Formula, System, Theory, Enthalpy relative to the I-43d phase [meV/atom]
β-silicon nitride, "under a pressure of 4 GPa, starting symmetry P63/m", PET-MAD-S 1.6 (machine-learned potential), -72.75